Simulation summary

Calculations on the reaction O-Co(C5H5)* + iPrOH → O-Co(OiPr)* + CpH (co-reactant's ligand exchange; following O-H* + CoCp2 → O-Co(C5H5)* + CpH; the grafted Co is bonded to one O and one OH of the surface) on α-cristobalite SiO<sub>2</sub>(101) surface with a single-silanol density of 4.9 nm⁻² (1.63 nm² surface cell) with transition-state theory on rev-vdW-DF2//r2SCAN+rVV10 (remark: r2SCAN+rVV10 missed its lab check on barriers; a second program differs on some of this step's energies; its electronic state is in doubt; the products lie above the transition state; the reference surface isn't in its lowest form; the reference surface relaxed to a lower form) yield a log10 of the rate constant of crossing the barrier in s⁻¹ (from the adsorbed state, 100 °C) of -1.8, a log10 of the rate constant of crossing the barrier in s⁻¹ (from the adsorbed state, 200 °C) of 1.1, a log10 of the rate constant of crossing the barrier in s⁻¹ (from the adsorbed state, 300 °C) of 3.0 and a log10 of the rate constant of crossing the barrier in s⁻¹ (from the adsorbed state, 400 °C) of 4.3.